Calculations on the reaction O-H* + Si2Cl6 → O-SiCl3* + SiHCl3 (first ligand exchange; SiCl3 = trichlorosilyl) on amorphous SiO2 with a surface OH density of 4.1 nm⁻² (1.45 nm² supercell) with HSE06-D3(BJ)//r2SCAN+rVV10 with a CCSD(T) cluster correction (remark: r2SCAN+rVV10 missed its lab check on barriers; a lower path may exist; one patch of a glass that a learned potential made) yield an intrinsic activation energy (adsorbed state to transition state) of 1.81 eV, a saddle-point energy relative to the reactant asymptote of 0.93 eV, a transition-state energy relative to the adsorbed products of 3.31 eV and an effective activation barrier E_eff (maximum height of any state above any preceding state, desorption included) of 1.81 eV.
With HSE06-D3(BJ)//r2SCAN+rVV10, we obtain for the etch step (*Ge)GeH2Cl → *GeCl + GeH2(g) (GeH2 leaving) on H-covered Ge(111) with one adatom bound to each topmost Ge (1.25 nm² surface cell) (remark: r2SCAN+rVV10 missed its lab check on barriers; the products lie above the transition state; the saddle covers only part of the step) a reaction barrier of 1.68 eV and a ΔE_overall (maximum of later-state minus earlier-state energy, incl. desorption) of 2.35 eV.
With HSE06-D3(BJ)//r2SCAN+rVV10, we obtain for the reaction O-H* + O-Sn(NMe2)3* → (O)2Sn(NMe2)2* + HNMe2 (later ligand exchange; following O-H* + Sn(NMe2)4 → O-Sn(NMe2)3* + HNMe2; the grafted Sn is bonded to two O of the surface) on hydroxylated monoclinic-phase HfO2 (-111), OH site density 2.3 per nm² terminal plus 2.3 per nm² bridging (1.31 nm² surface cell) (remark: r2SCAN+rVV10 missed its lab check on barriers) an activation energy Ea of 1.27 eV and a barrier for the back reaction of the adsorbed products of 0.47 eV.
Calculations on the etch step *RuF3 + *F → RuF4(g) (the Ru is an adatom, and takes F from the terrace) on Ru(10-10) with 1.1×10¹⁴ F/cm² on its terrace (0.92 nm² surface cell) with r2SCAN+rVV10 (remark: not checked against measurements; a higher saddle may lie on the way; r2SCAN+rVV10's magnetism here may be an artefact; the initial surface has a lower form) yield an energy barrier of 0.10 eV.
Calculations on the etch step (*Si)2(*SiH)Si• + COF2(g) → (*Si)2(*SiH)SiF + COF(g) (the dangling bond taking F from COF2) on H/Si(100)-(2×1) with H-Si-Si-H dimers (1.18 nm² surface cell) with HSE06-D3(BJ)//r2SCAN+rVV10 (remark: this method missed its lab check on barriers; semilocal DFT tends to lower or remove radicals' barriers) yield a barrier height ΔE‡ above the adsorbed pre-reaction complex of 1.36 eV, a saddle-point energy relative to the separated-reactant asymptote of 1.14 eV, a transition-state energy relative to the adsorbed products of 1.70 eV and a ΔE_overall (maximum of later-state minus earlier-state energy, incl. desorption) of 1.36 eV.
With r2SCAN+rVV10, we obtain for the reaction GeH4 → GeH3* + H* (dissociative adsorption) on bare Cu(111) (0.88 nm² cell) (remark: this method missed its lab check on barriers; no saddle was found) an activation barrier relative to the start of the reaction pathway of 0.00 eV.
Calculations on the reaction Se-Se + H2S → Se-SH + H-Se of one molecule with one Se-Se bond in amorphous GeSe2 (at one 2.34 Å bond picked for a low transition state and for a low product, with the attacked Se bonded to 1 Se and 1 Ge, and the leaving Se to 1 Se and 1 Ge at an angle of 101° to the bond) with PBE0-D3(BJ) on r2SCAN+rVV10 geometries (remark: barely checked against measurements; a learned potential made the glass; other bonds change too; probably about 0.2 eV too low, to judge by coupled cluster on molecules; a higher saddle may lie on the way) yield an energy barrier relative to the most stable pre-reaction complex at the bond of 1.31 eV.
Calculations on the reaction O-AlEt2* + H2O2 → O-AlEt(OEt)* + H2O (oxidant's insertion; following O-H* + AlEt3 → O-AlEt2* + C2H6; the grafted Al is bonded to one O and one OH of the surface) on hydroxylated (0001) surface of α-Al2O3 with a bridging OH density of 15.3 nm⁻² (1.37 nm² surface cell) with HSE06-D3(BJ)//r2SCAN+rVV10 (remark: not checked against measurements) yield a ΔE‡ (from the adsorbed state) of 0.70 eV, a ΔETS with reactants at infinite separation as reference of -0.09 eV, a barrier for the back reaction of the adsorbed products of 4.82 eV and a ΔE‡_overall, largest rise from any state to a subsequent one, desorption step included of 0.70 eV.
With RPBE//r2SCAN+rVV10, we obtain for the etch step (*N)2(*NH)SiF + HF(g) → (*N)2SiF2···*NH2 (HF adding across the Si-N back bond (to *NH)) on Si3N4 (amorphous, surface F: 4.3 nm⁻², surface NH: 4.3 nm⁻²) (at the Si initially bonded to F (1.59 Å) and three N (1.69, 1.80 and 1.84 Å), 1.16 nm² cell) (remark: r2SCAN+rVV10 missed its lab check on barriers; its edge-sharing tetrahedra may be unusually reactive; one patch of a glass that a learned potential made; one site of one small amorphous model; the surface is metastable, as it has a lower form) a barrier height ΔE‡ above the adsorbed pre-reaction complex of 1.84 eV and a saddle-point energy relative to the separated-reactant asymptote of 1.60 eV.
Calculations on the ligand transfer F* + AlCl(CH3)2 → Cl* + AlF(CH3)2, which hands Cl to a top In atom (originally bonded to 3 O and 3 F) on fluorinated bixbyite In2O3(111) with 3.4 F/nm² (1.78 nm² surface cell) with ωB97M-V//r2SCAN+rVV10 (remark: r2SCAN+rVV10 missed its lab check on barriers; a higher saddle may lie on the way; a lower path may exist; the reagent may bind far more strongly at the surface's O; the saddle may be that of another motion) yield a barrier height measured from the adsorbed state of 1.30 eV.
With rev-vdW-DF2//r2SCAN+rVV10, we obtain for the etch step (*Ge)2(*SiH)Ge• + C2F6(g) → (*Ge)2(*SiH)GeF + CF3(CF2)(g) (the dangling bond taking F from C2F6) on Si0.5Ge0.5(100)-(2×1), with one H on each dimer atom (1.22 nm² cell) (remark: r2SCAN+rVV10 missed its lab check on barriers; one random arrangement of the alloy; semilocal DFT tends to lower or remove radicals' barriers) a barrier height ΔE‡ above the adsorbed pre-reaction complex of 1.09 eV, a saddle-point energy relative to the separated-reactant asymptote of 0.87 eV, a transition-state energy relative to the adsorbed products of 0.60 eV and a ΔE_overall (maximum of later-state minus earlier-state energy, incl. desorption) of 1.09 eV.
With RPBE//r2SCAN+rVV10, we obtain for the reaction Bi(CH3)3(g) → Bi(CH3)2* + CH3* (dissociative adsorption; Bi(CH3)2 goes to the In atom and CH3 to the P atom) at the two atoms of one dimer (bare In and bare P) on clean InP(001)-2×4 reconstruction with mixed dimers (2.77 nm² supercell) (remark: r2SCAN+rVV10 missed its lab check on barriers) an intrinsic activation energy (adsorbed state to transition state) of 2.06 eV, a saddle-point energy relative to the reactant asymptote of 1.97 eV and a ΔE‡_rev of 2.71 eV.
With RPBE//r2SCAN+rVV10, we obtain for the reaction SiMe3(NHSiMe3) → SiMe3* + NHSiMe3* (dissociative adsorption) on bare TiN(100) (1.16 nm² cell) (remark: r2SCAN+rVV10 missed its lab check on barriers; crowded by its periodic images; its electronic state is in doubt) a ΔE‡ (from the adsorbed state) of 1.20 eV, a ΔETS with reactants at infinite separation as reference of 2.02 eV, a backward reaction barrier of 0.05 eV and an overall activation energy, largest rise from any state to a later one of 2.02 eV.
Calculations on the reaction NH3(g) → NH2* + H* (dissociative adsorption; NH2 goes to the In atom and H to the As atom) at two bonded surface atoms (bare In and bare As) on clean InAs (110) (1.57 nm² surface cell) with rev-vdW-DF2//r2SCAN+rVV10 (remark: r2SCAN+rVV10 missed its lab check on barriers) yield a ΔE‡ (from the adsorbed state) of 2.02 eV, a ΔETS with reactants at infinite separation as reference of 1.03 eV and a backward reaction barrier of 0.41 eV.
Calculations on the reaction Si-C + HCl → Si-Cl + H-C of one molecule with one Si-C bond in amorphous SiC:H dielectric whose H atomic fraction is 42% (represented by Si40C44H60) (at the bond giving the lowest saddle point located) with r2SCAN on r2SCAN+rVV10 geometries (remark: barely checked against measurements; the glass is a bond-switching model; probably about 0.2 eV too low, to judge by coupled cluster on molecules; the molecule may have easier ways to react) yield an energy barrier relative to the most stable pre-reaction complex at the bond of 0.64 eV.
With rev-vdW-DF2//r2SCAN+rVV10, we obtain for the reaction Cl* + H* → HCl(g) (recombinative desorption) at two bonded surface atoms (In-Cl and N-H) on otherwise adsorbate-free InN(10-10) surface (1.61 nm² surface cell) (remark: r2SCAN+rVV10 missed its lab check on barriers; no saddle was found) an activation energy Ea of 2.96 eV.